At the LDA+SOC level, a slab model of the (100) surface of titanium monosilicide (approx. thickness 11 Å, Zr instead of the outermost Ti) (remark: doubtful) shows a density of states within about 0.2 eV of the Fermi level of 0.604 states/eV per atom. According to PBE+D3(BJ), a 2D slab of TiSn2S4Se2 (Cm) (number of layers: 1) (remark: doubtful) has an electron affinity of 5.73 eV. According to MACE-MPA-0 (machine-learned potential), the (100) surface of MnP-type PdGe (Pnma) (8.8 Å film) has a surface energy of 1.27 J/m2. At the DFT (LDA) level, the epsilon-Cu3Sn (100) surface (Pmmn) (4.3 Å thick layer) (remark: doubtful: it includes the strain energy of another functional's geometry) shows a surface energy of 1.55 J/m2. At the DFT-HSE06 level, the (11-20) surface of Al2PAs (R3m) (5.9 Å film) shows a computed band gap of 0.94 eV. According to DFT-PBE, the (100) surface of Pt2GeSi (Pmn21) (9.1 Å film) has a surface energy of 1.24 J/m2. At the DFT (LDA) level, a neutral vacancy on the scandium sublattice (V_Sc) in ordered Sc0.5Al0.5N (P3m1) (36-atom host supercell) shows a net spin moment of the cell of 3 μB and a largest spin moment on one atom of 0.572 μB. At the DFT-PBEsol level, the (001) surface of AgP2 (P21/c) (10.7 Å film) shows an ionization potential of 5.18 eV. According to DFT-r2SCAN, cadmium replacing indium (Cd_In) (6-fold site) in Ni2In3 (P-3m1) (1 out of 18) has a density of states within about 0.4 eV of the Fermi level of 0.358 states/eV per atom. At the revPBE level, the (0001) surface of Rh2O3 (R-3c) (7.0 Å film) shows an electron affinity of 4.40 eV. According to DFT-PBE, a 2D slab of lead dibromide has a lattice constant a of 4.482 Å, a mean distance to the nearest neighbour of 3.078 Å, a height between the outermost atoms of 3.334 Å and a mean distance from Br to its 3 nearest neighbours of 3.078 Å. According to DFT-r2SCAN, L12 PtAu3 (Pm-3m) has a volume of 16.9 Å³/atom. According to PET-OMat-S (machine-learned potential), TiW4 (C2/m) has a formation energy of -0.07 eV/atom. At the DFT-PBEsol level, Zn substituting for In in InI (C2/c) (1 in 14) shows a substitution energy of 1.18 eV. According to DFT (LDA), a neutral cesium self-interstitial (Cs_i) in CsGaS2-mC16 (C2/c) (32-atom host supercell) has a net spin moment of the cell of 0.983 μB and a largest spin moment on one atom of 0.423 μB. At the rev-vdW-DF2 level, MnFeSe2 (P-4m2) shows a formation energy of -0.29 eV/atom. According to DFT-PBEsol, the Mg2SnZnO4 (110) surface (I4mm) (6.5 Å thick layer) has a mean distance to the nearest neighbour of 2.016 Å, a distance between the film's outermost nuclei of 5.064 Å and a shortest distance between two atoms of 1.948 Å. According to DFT-PBE, a neutral vacancy on the barium sublattice (V_Ba) in rhombohedral barium titanium oxide (R3m) (35-atom host supercell) has a computed widest gap near the Fermi level of 2.318 eV and a computed gap between filled and empty levels of 0.000 eV. Experimentally, BaTiO3 (P4mm) has a band gap of 3.3 eV (n-type). According to DFT (LDA), nitrogen replacing carbon (N_C) (site 6 of 8) in TiSiC2 (P3m1) (1 out of 24) (remark: doubtful) has a net spin moment of the cell of 0.000 μB and a largest spin moment on one atom of 0.000 μB. According to DFT-r2SCAN, the ThPb (11-20) surface (R-3m) (3.5 Å thick layer) has a density of states within about 0.2 eV of the Fermi level of 0.620 states/eV per atom. According to Tersoff (force field), the silicon dioxide (010) surface (Cc) (8.8 Å thick layer) has a surface energy of 1.64 J/m2. Measurements on SiO2 (amorphous) find a mean surface energy of 0.26 J/m² (296 K, total surface energy, anhydrous, heat of solution). According to DFT-PBEsol, zinc silicon nitride (P3m1) has an electron effective mass of 0.23 m_e. At the r2SCAN+rVV10 level, the (10-11) face of akimotoite (magnesium metasilicate) (R-3) (7.9 Å thick layer) shows an ionization potential of 5.83 eV. At the DFT-PBE level, a neutral tantalum self-interstitial (Ta_i) in TaNbN (Cm) (27-atom host supercell) shows a density of states within about 0.4 eV of the Fermi level of 0.467 states/eV per atom. According to PET-MAD-S 1.6 (machine-learned potential), the A15 tungsten (111) surface (4.0 Å thick layer) has a surface energy of 3.79 J/m2. Measurements on W (Im-3m) find a mean surface energy of 2.9 J/m² (crystal-vapour). According to DFT-PBE, Si5C3Ge2 (Cm) has a lattice constant a of 11.16 Å, a lattice constant b of 3.333 Å, a lattice constant c of 8.569 Å, a density of 3.804 g/cm³, a mean distance to the nearest neighbour of 2.004 Å and a β of the conventional cell of 118.2 °. At the DFT-PBEsol level, the Al4GeO8 (001) surface (C2/m) (15.1 Å thick layer) shows an electron affinity of 4.59 eV. At the DFT-PBEsol level, FeNiB (Fmmm) shows a density of states within about 0.2 eV of the Fermi level of 0.806 states/eV per atom, a spin polarisation near the Fermi level of -10.84 % and a largest spin moment on one atom of 1.671 μB. At the DFT (LDA) level, HfZrTi2NbN5 (Imm2) shows a computed band gap of 0.00 eV. At the r2SCAN+rVV10 level, the wurtzite gallium antimonide (10-10) surface (15.2 Å thick layer) shows an electron affinity of 4.03 eV. Experiment gives GaSb (F-43m) an electron affinity of 4.06 eV (approximate value). At the DFT-PBE level, a neutral vacancy on the germanium sublattice (V_Ge) in germanium diselenide (I-42d) (in the selenium-rich limit, using a cell of 24 atoms) shows a formation energy of 1.70 eV. According to CHGNet 0.3.0 (machine-learned potential), the face-centered tetragonal indium (001) surface (18.3 Å thick layer) has a surface energy of 0.11 J/m2. In the lab, In (I4/mmm) shows a mean surface energy of 0.63 J/m² (generally measured just below the melting point).